C on O's site with added F near the interface of amorphous SiO2 on amorphous InGaZnO4 (model 2), z = 4.0 Å into amorphous InGaZnO4, with z = 0 at interface 1
functional: TASK
remark: one site in one model; the glass itself may hold the carrier; includes a wider rearrangement of the stack; the same calculation in HSE06 missed its lab check
+3/+1 trap level above the valence band edge of amorphous InGaZnO4: 1.84 eV

interstitial H near the interface of amorphous Al2O3 on amorphous InGaZnO4, 1.7 Å into the amorphous InGaZnO4 from interface 1, bonded to 1 O at charge +1, bonded to 1 Ga + 1 In at charge -1
functional: TASK
remark: one site in one model; one charge is only metastable; the glass itself may hold the carrier; its depth differs with its charge; the same calculation in HSE06 missed its lab check
+1/-1 trap level above the valence band edge of amorphous InGaZnO4: 2.95 eV